{"formula": "tetragonal HfNb3N4", "sg": "I4/mmm, No. 139", "xc": "DFT (r2SCAN)", "density [g/cm³]": 9.728, "mean distance to the nearest neighbour [Å]": 2.217, "lattice constant a [Å]": 4.439, "lattice constant c [Å]": 8.892, "mean distance from the Nb site to its 6 nearest neighbours [Å]": 2.222}
{"formula": "MgHfF6", "sg": "R-3", "xc": "PET-MAD-S 1.6 (machine-learned potential)", "volume [Å³ per atom]": 15.7}
{"formula": "orthorhombic NbZrTa2N4", "sg": "Pmm2, No. 25", "xc": "r2SCAN+rVV10", "density of states within about 0.2 eV of the Fermi level [states/eV per atom]": 0.329}
{"formula": "trigonal K2SiH6", "xc": "rMS-RPBEl", "hole mass (harmonic mean over directions) [m_e]": 1.322}